Simulation summary

rev-vdW-DF2 predicts that an ordered monolayer of the phosphonic acid C4H11O3P (R-PO(OH)2 → RPO3H* + ½ H2, R = butyl) on pristine (111) facet of Rh (3.22 × 10¹⁴ molecules/cm², 1 per cell) (remark: not checked against measurements) has an average reaction energy per adsorbate (uncoated surface and gas as reference, negative = favourable) of -1.77 eV, an energy change per unit area on reaction of the gas with the uncoated surface (negative if energy is released) of -5.7 eV/nm² and a work function of the bare surface of 5.46 eV.
rev-vdW-DF2 gives an ordered monolayer of the amine C18H39N (R-NH2 → RNH2*, R = octadecyl) on bare tetragonal SrTiO3(001), TiO2-ended (3.3 × 10¹⁴ molecules/cm², 1 per cell) (remark: not checked against measurements) an average reaction energy per adsorbate (uncoated surface and gas as reference, negative = favourable) of -2.62 eV and an energy change per unit area on reaction of the gas with the uncoated surface (negative if energy is released) of -8.6 eV/nm².
rev-vdW-DF2 gives an ordered monolayer of the alcohol C12H26O (R-OH → RO* + H*, R = dodecyl, H* on a surface anion) on clean monoclinic ZrO2(001) (3.73 × 10¹⁴ molecules/cm², 1 per cell) (remark: not checked against measurements; the surface may rebuild to a lower form) an average reaction energy per adsorbate (uncoated surface and gas as reference, negative = favourable) of -2.86 eV and an energy change per unit area on reaction of the gas with the uncoated surface (negative if energy is released) of -10.7 eV/nm².
r2SCAN+rVV10 on rev-vdW-DF2 geometries gives an ordered monolayer of the alcohol C8H18O (R-OH → RO* + H*, R = octyl, H* on a surface anion) on Al2O3(1-102) (α phase, clean surface) (4.11 × 10¹⁴ molecules/cm², 1 per cell) (remark: not checked against measurements) an average reaction energy per adsorbate (uncoated surface and gas as reference, negative = favourable) of -2.56 eV.